DFT results

We ran RPBE on a single Cu adatom at a B step (with a triangular microfacet), with Mn in every second site of its edge, of Cu(111) (remark: the added element's arrangement is assumed) and found that its energy at the step's foot relative to the terrace is -0.488 eV.